Computed values

| Crystal | Space group | Functional | Remark | Formation energy referenced to the Pmn21 phases of AgInS2 and AgInSe2 [meV atom⁻¹] |
|---|---|---|---|---|
| Ag2In2Se3S | Pm | LAK | doubtful: it includes the strain energy of another functional's geometry | -2.537 |